Computed values

Formula	Symmetry	Theory	Remark	Result
Mg2PtAg	Pmmm	DFT (r2SCAN)	-	electrons per atom (filled shells, Pt 5d) 9.4; band centre from the Fermi level (filled shells, Pt 5d) -3.41 eV; electrons per atom (filled shells, Ag 4d) 9.9; band centre from the Fermi level (filled shells, Ag 4d) -5.35 eV
Ag6AlSb	P4/mmm	DFT (r2SCAN)	-	wavelength (dip in reflectance) 500 nm; reflectance (dip in reflectance) 57 %
L12 LuAl3	Pm-3m	DFT (r2SCAN)	-	permittivity at 633 nm (ε1) 6.9; permittivity at 633 nm (ε2) 35
Cs2KGa9	I-4m2	DFT (r2SCAN)	-	quadrupole coupling size (K) 2.20 MHz; highest NQR line (K) 1.10 MHz
PdSb4	P2_1/c	r²SCAN+rVV10	-	states at Fermi level with spin-orbit coupling 0.36 per eV per atom
Ba2Au4In3Ge	P-4m2	DFT (r2SCAN)	-	electrons per atom (filled shells, Ba 5p) 6.0; band centre from the Fermi level (filled shells, Ba 5p) -13.79 eV; electrons per atom (filled shells, Au 5d) 9.6; band centre from the Fermi level (filled shells, Au 5d) -4.78 eV; electrons per atom (filled shells, In 5s) 1.5; band centre from the Fermi level (filled shells, In 5s) -5.47 eV
MnBrF	P21/m	r²SCAN+U+rVV10	-	nearest neighbours (Mn–F) 2.11 Å; nearest neighbours (Mn–Br) 2.63 Å
LiSr8	I4/mmm	DFT (r2SCAN)	-	nearest neighbours (Li–Sr) 3.93 Å; nearest neighbours (Sr–Sr) 4.04 Å
Ca2Cu3	Immm	DFT (r2SCAN)	-	field gradient Vzz (Ca) -1.89 ×10²¹ V/m²; field gradient's asymmetry (Ca) 0.78; quadrupole coupling size (Ca) 1.87 MHz; highest NQR line (Ca) 0.374 MHz
KNaPrNbO5	P4/nmm	DFT (r2SCAN)	4f levels left out	gap slope with pressure 8.7 meV/GPa; calculated gap slope with log volume -0.69 eV; calculated least direct gap slope with log volume -0.70 eV; hydrostatic bulk modulus 79.9 GPa
SrRh6Sb4	P-6m2	DFT (r2SCAN)	-	volume 18.4 Å³/atom
Ce2PtP2O	C2/m	DFT (r2SCAN)	-	electrons per atom (filled shells, P 3p) 3.6; band centre from the Fermi level (filled shells, P 3p) -3.44 eV; electrons per atom (filled shells, O 2p) 4.7; band centre from the Fermi level (filled shells, O 2p) -4.57 eV
Mg4Sn	Imma	DFT (r2SCAN)	-	field gradient Vzz (Sn) -0.90 ×10²¹ V/m²; field gradient's asymmetry (Sn) 0.98
Zr3PdZn2	P4mm	DFT (r2SCAN)	-	unscreened plasma energy of free electrons 3.02 eV; least unscreened plasma energy over polarisations 2.14 eV; lowest plasmon 14.43 eV; sunlight absorbed by an opaque piece 43 %; daylight through a 10 nm film 19 %; width of hyperbolic range 0.00 eV
ZrMnAu6	C2/m	DFT (r2SCAN)	-	mean Bader charge (Zr) 1.88 e; mean Bader charge (Mn) 1.07 e; mean Bader charge (Au) -0.49 e
Y5In4Al	P4/mmm	DFT (r2SCAN)	-	reflectance (450 nm) 62 %; reflectance (550 nm) 60 %; reflectance (633 nm) 61 %; reflectance (650 nm) 61 %